Formula & Symmetry & System & experiment & Functional & Remark & Result \\
\hline
stishovite (silicon(IV) oxide) & P4$_2$/mnm, no. 136 & (001) face, 8.1 Å film & SiO2 (amorphous): ionisation energy 9.4 eV & r²SCAN & - & E$_{vac}$ − E$_{VBM}$ 7.13 eV \\
rocksalt cadmium monosulfide(001) slab & Fm$\bar{3}$m, no. 225 & 8.1 Å film & - & PET-OMat-S (machine-learned potential) & - & surface energy 0.29 J/m^2 \\
copper monoxide & P4$_2$/mmc, no. 131 & N at the O position, 25% N & - & PBE & - & length of lattice vector a 2.942 Å; length of lattice vector c 5.118 Å; mean distance between the dopant and its 4 nearest neighbours 1.916 Å; lattice volume change on a per-atom basis -1.497 % \\
Ga$_2$AlSb$_3$(100) slab & Imm2, no. 44 & 4.3 Å film & - & TPSS & - & E$_{vac}$ − E$_{VBM}$ 4.94 eV \\
SnGeS2Se2 & P2/m & sheet, 1 layer & - & PBEsol+D3(BJ) & - & E$_{vac}$ − E$_{VBM}$ 5.83 eV \\
YPt$_2$Si$_2$ & P4/nmm, no. 129 & neutral Pt vacancy (5-fold site), 30-atom cell & - & PBEsol & - & mean radial displacement of the defect's first coordination shell (positive outward) -0.270 Å; largest displacement of a host atom 0.302 Å \\
rocksalt sodium fluoride(001) slab & Fm$\bar{3}$m, no. 225 & 13.9 Å film & - & HSE06@PBE & - & E$_{vac}$ − E$_{VBM}$ 8.63 eV \\
In2AlSb3 & P3m1 & Cd substituting for Al, 1 in 4 & - & HSEsol & doubtful & net magnetic moment of the simulation cell (spin only) 0.000 μ_B; largest local magnetic moment (spin contribution) 0.000 μ_B \\